Formula  Space group  Theory  Remark  E$_{mix}$ (ref. SnSi$_{5}$ and CSi$_{5}$, both P3m1) [meV atom⁻¹]
SnC3Si20  P3m1  r²SCAN  doubtful: it includes the strain energy of another functional's geometry  -3.503